Calculated properties

Calculations on Ni11MgH6 [P-3m1] with PBE yield a ΔH_f of -0.01 eV atom⁻¹. Calculations on Fe2CoGe [F-43m] with r²SCAN yield a mass per unit volume of 8.76 g/cm³, an energy above the convex hull of competing phases of 47 meV/atom, a cohesive energy of 4.58 eV atom⁻¹ and a D(E_F) of 0.67 per eV per atom. With r²SCAN+rVV10, we obtain for Be2KCsO3 [Cm] a ΔH_f of -2.29 eV atom⁻¹. Calculations on CoCrO5P [P4_122] with r²SCAN+U yield a maximum altermagnetic spin splitting of 0.33 eV, a mean altermagnetic band splitting of 0.070 eV and an energy of the lowest non-altermagnetic order relative to the lowest altermagnetic order of 5.5 meV per magnetic atom. With r²SCAN+rVV10, we obtain for AgKI2 [Pna2_1] a calculated bandgap energy of 2.95 eV. With r²SCAN, we obtain for Fe2Se3S [Pm] a G-modulus of 107 GPa and a Young's modulus of elasticity of 252 GPa. Calculations on MnGe(BO3)2 [R-3] with r²SCAN+U yield a net magnetic moment μ of 0.00 μB/atom. With r²SCAN, we obtain for GaAlSi2O6 [P1] a mass per unit volume of 2.81 g/cm³ and a cohesive energy of 6.00 eV atom⁻¹. With PBE, we obtain for TiMnCo2Sb2 [I-42d] a net magnetic moment μ of 0.50 μB/atom. With r²SCAN, we obtain for ZnIn3AsS4 [P1] a ΔH_f of -0.70 eV atom⁻¹. With r²SCAN, we obtain for Ir2Er7Po2 [Imm2] (metal: Ca) a reduction limit V_red (vs. Ca) of 0.48 V and a specific capacity for the first step of reduction by calcium of 51 mAh/g. With r²SCAN+rVV10, we obtain for InFeK2O4 [I-4] a site magnetic moment (max.) of 3.67 Bohr magnetons, a μ_0M of 0.00 T and an energy advantage of parallel spin alignment over the best alternative arrangement of -4 meV per magnetic atom.